formula; system; method; remark; result
bare Ru(0001) surface; "reaction Ru(tmm)(CO)3 → C7H5O3Ru* + H* (by C-H scission; Ru(tmm)(CO)3 = tricarbonyl(trimethylenemethane)ruthenium) at a full inhibitor layer of acetone (bound by acetone → C3H5O* + ½ H2; 4.4 per nm²), less one molecule per cell,, supercell area of 1.57 nm²"; r2SCAN+rVV10; "not checked against measurements; no path to this product was searched; the inhibitors move aside, over an unknown barrier"; final-state energy with products adsorbed, relative to reactants at infinite separation -2.79 eV
amorphous HfO2 with 6.7 OH per 100 Å² of surface; "reaction O-H* + Hf(MeCp)2Me(OMe) → O-Hf(MeCp)2Me* + MeOH (Hf(MeCp)2Me(OMe) = methoxo(methyl)bis(methylcyclopentadienyl)hafnium) at a full inhibitor layer of ethanol (bound by EtOH + OH* → C2H5O* + H2O; 5.9 per nm²), less one molecule per cell,, supercell area of 1.19 nm²"; optB88-vdW//r2SCAN+rVV10; "not checked against measurements; a spectator ligand has slipped on or left its metal; one patch of a glass that a learned potential made"; "transition-state level, with the zero of energy at the separated reactants 1.60 eV; surface reaction barrier starting from the adsorbed state 2.83 eV; transition-state energy difference between the inhibited and uninhibited surfaces (inhibited − uninhibited, each at its best site) 2.36 eV; final-state energy with products adsorbed, relative to reactants at infinite separation 1.58 eV; ΔE_r for non-interacting reactants going to non-interacting products 1.84 eV"
amorphous SiO2 with 4.1 OH per 100 Å² of surface; "reaction RuCpEt(CO)2 → Ru(C5H5)Et(CO)* + CO (RuCpEt(CO)2 = dicarbonyl(cyclopentadienyl)(ethyl)ruthenium) at a full inhibitor layer of acetic acid (bound by AcOH + OH* → C2H3O2* + H2O; 3.4 per nm²), 1.45 nm² surface unit cell, gas-phase pressure of 10 Pa"; transition-state theory on HSE06-D3(BJ)//r2SCAN+rVV10; "not checked against measurements; one patch of a glass that a learned potential made; the separated products may be too high; the slab has a lower form; with estimated vibrations"; "activation energy from the local Arrhenius slope for gaseous product desorption at 250 °C 0.22 eV; log10 of the first-order rate constant for desorption of the gaseous product in s⁻¹ at 250 °C 12.2"
wurtzite CoO(0001) with 5.7 bridging OH per nm² (a model of cobalt's native oxide); "reaction O-[C6H11]* + Ru(EtCp)2 → O-Ru(EtCp)* + [C6H11]EtCp* (Ru(EtCp)2 = bis(ethylcyclopentadienyl)ruthenium) at a full inhibitor layer of 3-hexyne (bound by hexyne + H* → C6H11*; 2.8 per nm²), less one molecule per cell,, 1.40 nm² cell, gas at 10 Pa"; transition-state theory on HSE06-D3(BJ)//r2SCAN+rVV10; "not checked against measurements; a higher saddle may lie on the way; an unconfirmed saddle; with estimated vibrations"; log10 of the first-order rate constant for reaction of the adsorbed species, in s⁻¹, at 250 °C -22.9
clean TiN(100) surface; "reaction [C4H9S]* + RuCpEt(CO)2 → [C4H9S]Ru(C5H5)Et(CO)* + CO (RuCpEt(CO)2 = dicarbonyl(cyclopentadienyl)(ethyl)ruthenium) at a full inhibitor layer of butanethiol (bound by BuSH → C4H9S* + ½ H2; 5.6 per nm²), less one molecule per cell,, supercell area of 1.78 nm²"; r2SCAN+rVV10; "not checked against measurements; its electronic state is in doubt; other bonds change too; the reference layer relaxed to a lower form"; final-state energy with products adsorbed, relative to reactants at infinite separation 1.83 eV
bare Cu(111) surface; "hydridodimethylaluminium adsorbed on a full inhibitor layer of aniline (bound by aniline → C6H6N* + ½ H2; 5.4 per nm²), less one molecule per cell,, supercell area of 1.48 nm²"; transition-state theory on optB88-vdW//r2SCAN+rVV10; "not checked against measurements; with estimated vibrations"; "activation energy for molecular desorption from the Arrhenius equation at 250 °C 0.59 eV; log10 k_des (k_des in s⁻¹) for desorption of the intact molecule at 150 °C 9.2; log10 k_des (k_des in s⁻¹) for desorption of the intact molecule at 250 °C 10.6; log10 k_des (k_des in s⁻¹) for desorption of the intact molecule at 350 °C 11.5"
bare W(110) surface; "reaction MoOCl4 → MoOCl3* + Cl* at a full inhibitor layer of aniline (bound by aniline → C6H6N* + ½ H2; 2.7 per nm²), supercell area of 1.48 nm²"; r2SCAN+rVV10; -; "partial charge of the reacting Mo atom at the transition state from Bader analysis 1.86 e; partial charge of the reacting Cl atom at the transition state from Bader analysis -0.64 e"
bare Co(0001); "reaction Ru(EtCp)2 → Ru(EtCp)* + EtCp* (Ru(EtCp)2 = bis(ethylcyclopentadienyl)ruthenium) at a full inhibitor layer of butylphosphonic acid (bound by BuPO3H2 → PC4H10O3* + ½ H2; 5.4 per nm²), 1.47 nm² cell, gas at 10 Pa"; transition-state theory on optB88-vdW//r2SCAN+rVV10; "not checked against measurements; a surface atom is drawn up, over an unknown barrier; from a constrained structure, not a true saddle; the final products' energy is unknown; the top may be a constrained point on the way into the layer; with estimated vibrations"; "lg(r_net / s⁻¹) per site, competing pathways excluded, T = 150 °C -51.9; lg(r_net / s⁻¹) per site, competing pathways excluded, T = 250 °C -42.2; lg(r_net / s⁻¹) per site, competing pathways excluded, T = 350 °C -35.6"
bare a-Al2O3; "reaction Ru(EtCp)2 → Ru(EtCp)* + EtCp* (Ru(EtCp)2 = bis(ethylcyclopentadienyl)ruthenium) at a full inhibitor layer of aniline (bound by aniline → C6H6N* + H*; 2.7 per nm²), less one molecule per cell,, 1.11 nm² surface unit cell, gas-phase pressure of 10 Pa"; transition-state theory on HSE06-D3(BJ)//r2SCAN+rVV10; "not checked against measurements; an unconfirmed saddle; crowded by its periodic images; one patch of a glass that a learned potential made; the product can fall back, so it assumes a further step that takes 1 s; with estimated vibrations"; "lg(r_net / s⁻¹) per site, competing pathways excluded, T = 150 °C -44.6; lg(r_net / s⁻¹) per site, competing pathways excluded, T = 250 °C -37.2; lg(r_net / s⁻¹) per site, competing pathways excluded, T = 350 °C -33.4"
amorphous Si3N4 film surface with NH2 and NH site densities of 4.3 and 4.3 nm⁻², respectively; "bis(ethylcyclopentadienyl)ruthenium adsorbed on a full inhibitor layer of octylphosphonic acid (bound by OctPO3H2 + NH2* → PC8H18O3* + NH3; 4.3 per nm²), less one molecule per cell,, 1.16 nm² surface unit cell, gas-phase pressure of 10 Pa"; transition-state theory on HSE06-D3(BJ)//r2SCAN+rVV10; "not checked against measurements; one patch of a glass that a learned potential made; the reference layer relaxed to a lower form; the slab has a lower form; with estimated vibrations"; log10 of the fractional coverage of physisorbed or chemisorbed intact molecules in equilibrium with the gas at 250 °C, not counting reactions -9.2
a-MoO3 surface (4.1 OH nm⁻²) representing the native oxide of molybdenum; "tetrakis(dimethylamido)hafnium adsorbed on a full inhibitor layer of butylphosphonic acid (bound by BuPO3H2 + OH* → PC4H10O3* + H2O; 3.4 per nm²), supercell area of 1.46 nm²"; transition-state theory on optB88-vdW//r2SCAN+rVV10; "not checked against measurements; its electronic state is in doubt; one patch of a glass that a learned potential made; with estimated vibrations"; "activation energy for molecular desorption from the Arrhenius equation at 250 °C 1.35 eV; log10 k_des (k_des in s⁻¹) for desorption of the intact molecule at 150 °C 4.3; log10 k_des (k_des in s⁻¹) for desorption of the intact molecule at 250 °C 7.4; log10 k_des (k_des in s⁻¹) for desorption of the intact molecule at 350 °C 9.5"